Simulation summary

With DFT (r2SCAN), we obtain for a neutral indium-on-niobium antisite defect (site 5 of 5) in niobium indium antimonide (Nb12InSb3) [No. 47] (relative to the pure elements, supercell of 32 atoms) a formation energy E_f of 1.02 eV.
With BLYP, we obtain for the neutral sulfur self-interstitial in cadmium mercury sulfide (CdHg2S3) [No. 119] (relative to the pure elements, supercell of 30 atoms) (remark: doubtful: it includes the strain energy of another functional's geometry) a formation energy E_f of 1.85 eV.
With DFT-PBEsol, we obtain for a neutral calcium-site vacancy in intermetallic CaLaPt4 [No. 216] (relative to the pure elements, supercell of 24 atoms) a formation energy E_f of 1.99 eV.
With LAK, we obtain for a neutral arsenic-site vacancy in zinc arsenide (ZnAs2) [No. 98] (arsenic-rich, 24 atoms/cell) (remark: doubtful: it includes the strain energy of another functional's geometry) a formation energy E_f of 1.62 eV.
With DFT-PBEsol, we obtain for a neutral Ni-on-B antisite in YNi3AlB [P6/mmm] (36-atom cell, from the pure elements) a formation energy E_f of 2.23 eV.
With PBEsol+D3(BJ), we obtain for a neutral arsenic-site vacancy in In4NP2As [No. 38] (relative to the pure elements, supercell of 32 atoms) (remark: doubtful: it includes the strain energy of another functional's geometry) a formation energy E_f of 1.11 eV.
With DFT-PBEsol, we obtain for the neutral selenium self-interstitial in Y8BiTe4Se3 [No. 166] (relative to the pure elements, supercell of 32 atoms) a formation energy E_f of 1.10 eV.
With DFT-PBEsol, we obtain for a neutral silicon-site vacancy in Rb2SiAs2 [No. 72] (relative to the pure elements, supercell of 30 atoms) a formation energy E_f of 2.83 eV.
Calculations on a neutral Ga vacancy (4-fold site) in In2Ga4N5As [P3] (36-atom cell, from the pure elements) with DFT-PBEsol yield a formation energy E_f of 7.40 eV.
Calculations on a neutral yttrium-on-bismuth antisite defect in YGeBi [No. 63] (relative to the pure elements, supercell of 30 atoms) with DFT (LDA) (remark: doubtful: it includes the strain energy of another functional's geometry) yield a formation energy E_f of -0.27 eV.
With DFT-PBEsol, we obtain for neutral hydrogen at an interstitial site in sodium iridium lead oxide (NaIrPb2O6) [No. 146] (relative to the pure elements, supercell of 40 atoms) a formation energy E_f of -0.83 eV.
Calculations on a neutral niobium-on-titanium antisite defect in titanium niobium tungsten nitride (TiNbWN3) [No. 156] (relative to the pure elements, supercell of 24 atoms) with PET-OMat-S (machine-learned potential) yield a formation energy E_f of 1.06 eV.
With AM05, we obtain for a neutral bismuth-on-antimony antisite defect in platinum bismuth antimonide (Pt2BiSb) [No. 187] (relative to the pure elements, supercell of 32 atoms) (remark: doubtful: it includes the strain energy of another functional's geometry) a formation energy E_f of 0.18 eV.
Calculations on a neutral tin-site vacancy (site 1 of 3) in Sn3GeSi10 [No. 160] (relative to the pure elements, supercell of 42 atoms) with PET-OMat-S (machine-learned potential) (remark: doubtful: a label or description may not fit the structure that was computed) yield a formation energy E_f of 1.50 eV.
With DFT (r2SCAN), we obtain for a neutral arsenic-site vacancy (site 1 of 4) in In4Al3As4Sb3 [No. 160] (relative to the pure elements, supercell of 42 atoms) (remark: doubtful) a formation energy E_f of 2.46 eV.
Calculations on a neutral scandium-site vacancy (next to 2 Ge, 3 S and 1 Sc) in Sc4GeS2 [No. 11] (relative to the pure elements, supercell of 28 atoms) with DFT-PBEsol yield a formation energy E_f of 2.38 eV.